{"compound": "TiSn3S3Se5", "space_group": "P3m1", "system": "+1.6% uniaxial strain along [1-100]", "method": "PET-MAD-S 1.6+D3(BJ) (machine-learned potential)", "remark": "without LO-TO splitting", "top optical phonon [cm⁻¹]": 336}
{"compound": "InCuHfSe3", "space_group": "Cmcm", "method": "PET-OMat-S (machine-learned potential)", "remark": "without LO-TO splitting", "top optical phonon [cm⁻¹]": 205}
{"compound": "Sn5Si3C2", "space_group": "R3m", "method": "PBEsol", "remark": "without LO-TO splitting", "top optical phonon [cm⁻¹]": 734}
{"compound": "NaMoAl2F6", "space_group": "Fm-3m", "system": "on the lattice of NaMoTl2F6", "method": "PBEsol", "remark": "without LO-TO splitting", "top optical phonon [cm⁻¹]": 519}
{"compound": "In2Al3P4Sb", "space_group": "R3m", "system": "+1% biaxial strain in the (11-20) plane", "method": "PBEsol", "remark": "without LO-TO splitting", "top optical phonon [cm⁻¹]": 430}
{"compound": "MgCdZn2O4", "space_group": "P-42m", "method": "r2SCAN", "remark": "without LO-TO splitting", "top optical phonon [cm⁻¹]": 531}
{"compound": "MgGaPO", "space_group": "Pca21", "method": "r2SCAN", "remark": "without LO-TO splitting", "top optical phonon [cm⁻¹]": 467}
{"compound": "Ga2AlP2As", "space_group": "Imm2", "method": "PBEsol", "remark": "without LO-TO splitting", "top optical phonon [cm⁻¹]": 427}
{"compound": "ZrTi3S8", "space_group": "R-3m", "method": "rVV10", "remark": "without LO-TO splitting", "top optical phonon [cm⁻¹]": 341}
{"compound": "Cs2K2Mg4SbAs3", "space_group": "I4mm", "system": "+1.5% biaxial strain in the (001) plane, other dimensions held", "method": "PBEsol", "remark": "without LO-TO splitting", "top optical phonon [cm⁻¹]": 296}
{"compound": "Hg3ZnTe4", "space_group": "Pm", "system": "-3.6% uniaxial strain along [100]", "method": "r2SCAN", "remark": "without LO-TO splitting", "top optical phonon [cm⁻¹]": 177}
{"compound": "CsKIn2O2", "space_group": "Cm", "system": "+2.4% shear strain between [001] and [010]", "method": "PET-OMat-S (machine-learned potential)", "remark": "without LO-TO splitting", "top optical phonon [cm⁻¹]": 362}
{"compound": "Zr2Si", "space_group": "I4/mcm", "system": "+0.8% biaxial strain in the (001) plane", "method": "HSE06", "remark": "without LO-TO splitting", "top optical phonon [cm⁻¹]": 333}
{"compound": "HfV2PtS8", "space_group": "C2/m", "system": "on the lattice of HfSn2PtS8", "method": "r2SCAN", "remark": "without LO-TO splitting", "top optical phonon [cm⁻¹]": 332}
{"compound": "L12 TiPd3", "system": "+2% biaxial strain in the (001) plane", "method": "HSEsol", "remark": "without LO-TO splitting", "top optical phonon [cm⁻¹]": 225}
{"compound": "TaTiSi", "space_group": "P-62m", "method": "PET-OMat-S (machine-learned potential)", "remark": "without LO-TO splitting", "top optical phonon [cm⁻¹]": 473}
{"compound": "B2NP", "space_group": "Pmc21", "system": "+2.4% biaxial strain in the (001) plane", "method": "PBEsol", "remark": "without LO-TO splitting", "top optical phonon [cm⁻¹]": 909}
{"compound": "Sr6HfO8", "space_group": "Fm-3m", "method": "PBEsol", "remark": "without LO-TO splitting", "top optical phonon [cm⁻¹]": 572}
{"compound": "BeAg2SnTe4", "space_group": "I-42m", "method": "PBEsol", "remark": "without LO-TO splitting", "top optical phonon [cm⁻¹]": 465}
{"compound": "PbRuTeO6", "space_group": "P312", "method": "PBEsol", "remark": "without LO-TO splitting", "top optical phonon [cm⁻¹]": 634}
{"compound": "MgMnC2O6", "space_group": "R-3", "system": "-0.5% biaxial strain in the (10-10) plane", "method": "HSE06", "remark": "without LO-TO splitting", "top optical phonon [cm⁻¹]": 1487}
{"compound": "TaNi5", "space_group": "F-43m", "system": "+1.2% uniaxial strain along [111]", "method": "EAM (force field)", "remark": "without LO-TO splitting", "top optical phonon [cm⁻¹]": 460}
{"compound": "LuNbO4", "space_group": "Cmcm", "method": "PBEsol", "remark": "without LO-TO splitting", "top optical phonon [cm⁻¹]": 885}
{"compound": "Fe3Al2Pb", "space_group": "P-6m2", "method": "PBEsol", "remark": "without LO-TO splitting", "top optical phonon [cm⁻¹]": 356}
{"compound": "HfTiN2", "space_group": "Pmma", "method": "PET-OMAD-S (machine-learned potential)", "remark": "without LO-TO splitting", "top optical phonon [cm⁻¹]": 717}
{"compound": "Al2B4N3P3", "space_group": "C222", "system": "+3% uniaxial strain along [100]", "method": "r2SCAN", "remark": "without LO-TO splitting", "top optical phonon [cm⁻¹]": 891}
{"compound": "BaHgSbH", "space_group": "P4/nmm", "method": "r2SCAN", "remark": "without LO-TO splitting", "top optical phonon [cm⁻¹]": 708}
{"compound": "Mg2Sb2S4BrCl", "space_group": "Cm", "method": "r2SCAN+D4", "remark": "without LO-TO splitting", "top optical phonon [cm⁻¹]": 344}
{"compound": "In2Ga2AlP5", "space_group": "Imm2", "method": "r2SCAN", "remark": "without LO-TO splitting", "top optical phonon [cm⁻¹]": 428}
{"compound": "ZrHfGeS6", "space_group": "P3m1", "system": "on the lattice of ZrTiGeS6", "method": "r2SCAN+rVV10", "remark": "without LO-TO splitting", "top optical phonon [cm⁻¹]": 393}
{"compound": "SnMoS4", "space_group": "Cm", "method": "r2SCAN+rVV10", "remark": "without LO-TO splitting", "top optical phonon [cm⁻¹]": 384}
{"compound": "KLi2BiS4", "space_group": "I-42m", "method": "PBEsol", "remark": "without LO-TO splitting", "top optical phonon [cm⁻¹]": 333}